1. TiNbRh4Al2 (Pmm2): DFT (PBEsol) G_VRH 69.30 GPa, aggregate Young's modulus Y (VRH) 186.1 GPa, Poisson's ratio νH in the Hill approximation 0.342, longitudinal sound speed in the polycrystalline material 5.760 km/s, transverse sound velocity vt of the polycrystalline aggregate 2.820 km/s, elastic-constant Debye temperature TD 387.2 K
2. GaAlPN (No. 25): r2SCAN meta-GGA volumetric mass density 3.889 g/cm3, average distance from each atom to its closest neighbor 2.066 angstrom, unit cell dimension a 3.487 angstrom, lattice parameter b 3.536 angstrom, lattice parameter c 4.906 angstrom, mean N-site bond distance (CN = 4) 2.016 angstrom
3. B3PAsSb (No. 156): mTASK directional harmonic mean hole mass ⟨1/mh*⟩⁻¹ 0.204 m₀
4. Nb5Cr (No. 123): PBEsol+SOC DOS near EF (about ±0.2 eV) 1.333 states/eV per atom
5. Ca2AgO6I (R3): MACE-MPA-0+D3(BJ) (machine-learned potential) atomic volume 14.3 Å3/atom
6. La2Au (No. 225): r2SCAN meta-GGA DOS near EF (about ±0.2 eV) 1.575 states/eV per atom, Drude ħω_p (rms average over x, y and z) 4.500 eV, orientationally averaged ρλ figure of merit 10.34 10⁻¹⁶ Ω m²
7. MgCd2Zn2Se5 (Imm2): r2SCAN meta-GGA atomic volume 25.8 Å3/atom
8. WMoAl10 (No. 149): PET-OMat-S (machine-learned potential) lowest Γ-point phonon frequency excluding acoustic modes (imaginary reported as negative) 132.7 1/cm
9. Ta2Mo (P4/mmm): LDA (VWN) DOS near EF (about ±0.4 eV) 0.950 states/eV per atom
10. beta-Bi2Ti4O11, +2% (001) biaxial strain: DFT (PBEsol) (remark: without LO-TO splitting) highest Γ-point phonon frequency 872 1/cm
11. BiInS3 (No. 36): PET-OMat-S+D3(BJ) (machine-learned potential) G_VRH 9.68 GPa, aggregate Young's modulus Y (VRH) 26.54 GPa, Poisson's ratio νH in the Hill approximation 0.370
12. Ga2AlBP4 (No. 121): DFT (PBEsol) enthalpy of formation -0.37 eV atom⁻¹